Computed values

Formula	Case	Theory	Remark	Result
surface-hydroxylated (-111)-oriented monoclinic HfO2 carrying 2.3 terminally bound and 2.3 bridged OH per nm²	reaction O-H* + Hf(NMe2)4 → O-Hf(NMe2)3* + HNMe2 (Hf(NMe2)4 = tetrakis(dimethylamido)hafnium) at a full inhibitor layer of aniline (bound by aniline + OH* → C6H6N* + H2O; 4.6 per nm²), less one molecule per cell,, simulation cell cross-section 1.31 nm²	r2SCAN+rVV10	not checked against measurements	reaction energy from the separated reactants to the separated products 1.30 eV
amorphous SiO2 with 4.1 OH per 100 Å² of surface	reaction C6H6O3P* + H* → PhPO3H2 at a full inhibitor layer of phenylphosphonic acid (bound by PhPO3H2 + OH* → PC6H6O3* + H2O; 3.4 per nm²), simulation cell cross-section 1.45 nm²	optB88-vdW//r2SCAN+rVV10	r2SCAN+rVV10 missed its lab check on layers' densities and losses; one patch of a glass that a learned potential made; the slab has a lower form	ΔE_rxn to the adsorbed products 2.00 eV; reaction energy ΔE, products fully separated 3.65 eV; energy required to desorb the gaseous product 1.64 eV